Relaxed structures from a DFT study of the gas-phase ligand exchange WHF5 + BH3 → WH2F4 + BH2F

They can include metastable forms and fragments. Learned potentials proposed many of the starting structures.

The reactants' complex (1 B, 5 F, 4 H and 1 W atoms, singlet), relaxed in ωB97X-D3(BJ):
11
pbc="F F F"
W 0.03 -0.881 0.036
F 0.971 -1.242 -1.524
F -1.529 -0.704 -0.895
F 1.572 -0.521 0.943
F -0.895 -1.177 1.619
F 0.101 -2.725 0.115
H -0.53 0.744 0.82
B -0.053 1.546 -0.063
H -0.97 2.071 -0.619
H 0.481 0.71 -0.878
H 0.822 2.178 0.446

An intermediate (1 B, 5 F, 4 H and 1 W atoms, singlet), relaxed in ωB97X-D3(BJ):
11
pbc="F F F"
W 0.062 -0.536 -0.73
F 0.051 -0.885 -2.551
F -1.579 -1.029 -0.071
F 1.645 0.362 -0.9
F 0.63 -0.542 1.281
F 0.519 -2.35 -0.652
H -0.889 0.691 -1.412
B 0.05 0.82 1.404
H -0.966 0.811 2.03
H 0.898 1.655 1.495
H -0.421 1.003 0.107
